CaAu (Cmcm) | DFT-r2SCAN | formation energy -0.85 eV per atom
Ba2NBr (R3m) | r2SCAN+rVV10 | formation energy -1.50 eV per atom
ZrTi3As2P2 (P3m1) | DFT-r2SCAN | formation energy -1.29 eV per atom
RbAuHfTe3 (P2_1/m) | r2SCAN+rVV10 | formation energy -0.87 eV per atom